Sc2GeTe4 in C2/m by DFT-HSE06 => energy of formation -1.0 eV per atom
CaGe₃Se₄ in Pm, No. 6 by r2SCAN+rVV10 => energy of formation -0.7 eV per atom
HfPd₂Cd in Fm-3m, No. 225 by DFT-r2SCAN => energy of formation -0.6 eV per atom
KGe in I4₁/acd, No. 142 by DFT-r2SCAN => energy of formation -0.3 eV per atom